Calculated properties

Q: What does WC give for YScTi2V2Ir4 (space group C222) (remark: doubtful: it includes the strain energy of another functional's geometry)?
A: The enthalpy of mixing ΔH_mix from the I-4m2 end members YTiVIr2 and ScTiVIr2 is 2.647 meV/atom.